Simulation summary

formula	space group	functional	remark	absorption threshold for vertical transitions at α = 1 μm⁻¹ [eV]	theoretical absorption edge offset above Eg [eV]	absorption threshold for vertical transitions at α = 10 μm⁻¹ [eV]	optical absorption coefficient for vertical transitions at a wavelength of 589 nm [per μm]	maximum theoretical PV efficiency for a 0.5-micrometer-thick absorber (direct absorption only) [%]
RbMgAsCl₆	No. 149	r2SCAN+rVV10 shifted to the HSE06 gap	-	4.54	0.02	4.57	0.00	0.0
Hf2(AsO4)2(SO4)	Cc	r2SCAN shifted to the HSE06 gap	-	7.08	0.22	7.34	0.00	0.0
KMnF₄·H₂O	No. 15	r2SCAN+U shifted to the HSE06 gap	-	3.88	0.15	6.58	0.00	0.1
BiMgO₂F	No. 99	r2SCAN shifted to the HSE06 gap + spin-orbit coupling	-	3.60	0.41	4.31	0.00	0.7
(H₃O)VF₆	No. 2	r2SCAN+rVV10 shifted to the HSE06 gap	-	5.09	0.06	5.20	0.00	0.0
LiZnGaF₆	No. 102	r2SCAN shifted to the HSE06 gap	-	8.11	0.64	8.87	0.00	0.0
Na₂RaU₂O₇	No. 139	r2SCAN+U shifted to the HSE06 gap	-	4.98	1.17	5.24	0.00	0.1
Ba₃PbHf₂O₉	No. 164	r2SCAN shifted to the HSE06 gap	-	4.75	0.27	4.87	0.00	0.0
NaIn₂MoF₈	No. 12	r2SCAN+U shifted to the HSE06 gap	-	3.42	0.05	4.00	0.00	1.5
C2H4N2O2	P21/c	r2SCAN+rVV10 shifted to the HSE06 gap	-	3.43	0.22	3.60	0.00	1.6
C₁₆H₆O₁₀Ti₂	No. 98	r2SCAN+rVV10 shifted to the HSE06 gap	-	3.44	0.01	4.11	0.00	0.9
ThP₂S₆	No. 84	r2SCAN+rVV10 shifted to the HSE06 gap	-	3.76	0.26	3.87	0.00	0.4
RbEuBr3	I4/mcm	r2SCAN+rVV10 shifted to the HSE06 gap	-	3.49	0.55	4.04	0.00	1.9
FePa₂GeO₈	No. 65	r2SCAN+U shifted to the HSE06 gap	-	3.34	0.13	4.60	0.00	1.5
Cd₂ZrSnO₆	No. 146	r2SCAN shifted to the HSE06 gap	-	4.31	0.61	4.87	0.00	0.1
Ba₃P₄O₁₃	No. 1	r2SCAN shifted to the HSE06 gap	-	7.82	0.68	8.60	0.00	0.0
NaSbP₂S₆	No. 14	r2SCAN shifted to the HSE06 gap	-	2.91	0.11	3.18	0.00	5.3
Cs₂Fe(CO₃)₂	No. 12	r2SCAN+U shifted to the HSE06 gap	-	5.19	1.17	5.35	0.00	0.0
Ca₂Zn(PO₄)₂·2H₂O	No. 2	r2SCAN shifted to the HSE06 gap	-	7.77	0.92	8.59	0.00	0.0
Na₂PbGeBr₆	No. 146	r2SCAN+rVV10 shifted to the HSE06 gap	-	3.03	0.05	3.49	0.00	4.1
Li2SrPbCl6	R3	r2SCAN+rVV10 shifted to the HSE06 gap	-	4.91	0.01	5.43	0.00	0.0
NaBiCoF₆	No. 163	r2SCAN+U shifted to the HSE06 gap	-	5.49	0.54	6.20	0.00	0.0
BiGeF5	P1	r2SCAN shifted to the HSE06 gap + spin-orbit coupling	-	4.42	0.17	4.57	0.00	0.0
Ruddlesden-Popper SrSm₂Al₂O₇	-	r2SCAN shifted to the HSE06 gap	4f levels left out	6.30	1.24	7.03	0.00	0.0
TlUV₂O₈	No. 164	r2SCAN+U shifted to the HSE06 gap	-	4.47	1.11	4.63	0.00	0.0
C₅H₅NO₄S	No. 19	r2SCAN+rVV10 shifted to the HSE06 gap	-	5.19	0.02	5.28	0.00	0.0
La₂MnO₅	No. 14	r2SCAN+U shifted to the HSE06 gap	-	2.86	0.06	3.38	0.00	6.1
MnHf(AsO₄)₂	No. 119	r2SCAN+U shifted to the HSE06 gap	-	5.09	0.97	6.03	0.00	0.0
Yb(BH₄)₂	No. 70	r2SCAN shifted to the HSE06 gap	-	2.82	0.07	3.49	0.00	6.6
K₂Cr₄O₁₃	No. 7	r2SCAN shifted to the HSE06 gap	-	3.59	0.25	4.01	0.00	1.0
LiScTiO₄	No. 74	r2SCAN shifted to the HSE06 gap	-	4.34	0.17	4.89	0.00	0.0
Na2Sr3NpO6	C2/m	r2SCAN shifted to the HSE06 gap	-	3.93	0.19	6.07	0.00	0.1